DFT results

[r2SCAN+U] CoVO4 (C2/m): hole effective mass mh* at 9° from the (100) normal = 2.7 m₀, hole effective mass along b = 4.2 m₀, m* of holes at 9° from the c-axis = 5.7 m₀
[r2SCAN+rVV10] AgPaSe3 (C2/m): average atomic basin volume of silver from Bader analysis = 19.7 Å3, average atomic basin volume of protactinium from Bader analysis = 19.8 Å3, average atomic basin volume of selenium from Bader analysis = 31.4 Å3
[r2SCAN+rVV10] C8H8N2O4S2 (P-1): E_above_hull = 323 meV atom⁻¹, cohesion energy = 4.73 eV per atom, density ρ = 1.71 g/cm³
[r2SCAN+rVV10] Ba2YPd3Sb4 (P-4m2): average imaginary part of the interband relative permittivity (800–2500 nm) = 15